Computed values

1. MnFe2Ni9 (P4/mmm, #123): DFT-PBEsol magnetic moment 1.20 Bohr magnetons per atom
2. MnZnS2 (Cm, #8), +1.5% equibiaxial strain in (010), other strain components zero: PW91 magnetic moment 0.00 Bohr magnetons per atom
3. YCoGe2O7 (Cmme, #67): DFT-r2SCAN magnetic moment 0.00 Bohr magnetons per atom
4. LiNiF4 (Cmmm, #65): DFT-PBE (remark: doubtful) magnetic moment 0.17 Bohr magnetons per atom
5. CaFeV3O8 (Cmc2_1, #36): PBE+U magnetic moment 0.23 Bohr magnetons per atom
6. TiRuO4 (Cmmm, #65): DFT-r2SCAN magnetic moment 0.33 Bohr magnetons per atom
7. pyrochlore Tl2Mn2O7: DFT-r2SCAN magnetic moment 0.54 Bohr magnetons per atom [measured: saturation moment per atom 0.498 μB (pyrochlore)]
8. FePd2Pt (Fmmm, #69), ferromagnetic: DFT (LDA) magnetic moment 0.97 Bohr magnetons per atom
9. SrCoSiO4 (Pnma): PBE+U magnetic moment 0.00 Bohr magnetons per atom
10. Fe3Co2NbO8 (C2, #5): DFT-r2SCAN magnetic moment 0.00 Bohr magnetons per atom
11. Sr2TiRuO6 (P4/mmm, #123): DFT (LDA) magnetic moment 0.06 Bohr magnetons per atom
12. NiSnO2Cl2, 2D sheet, uniaxial strain of -0.75% parallel to the shortest primitive vector: DFT-PBE (remark: doubtful: the k-mesh, or the interpolation on it, may be too coarse) magnetic moment 0.34 Bohr magnetons per atom